DFT results

With r2SCAN meta-GGA, we obtain for the Hf2TaGe6 (001) surface (space group C222, orthorhombic) (13.8 Å thick) a DOS within ~0.2 eV of E_F of 0.453 states/eV per atom.

Calculations on Mg_Zn⁰ (next to 2 Se and 2 Te) in ordered Mg0.25Zn0.75Se0.75Te0.25 (space group Amm2, orthorhombic) (calculated in a cell of 32 atoms) with HSE06 hybrid DFT yield a computed maximum gap around the Fermi energy of 2.197 eV and a computed ε(lowest unoccupied) − ε(highest occupied) of 2.197 eV.

Calculations on the (110) surface of Pt4PdCu4 (space group I4/mmm) (11.3 Å film) with PET-OMAD-S (machine-learned potential) yield a surface formation energy of 2.0 J m⁻².

With r2SCAN meta-GGA, we obtain for a (100) slab of CePd2Si2 (thickness ≈ 8 Å) a magnetic moment per atom of 0.2 μ_B/atom.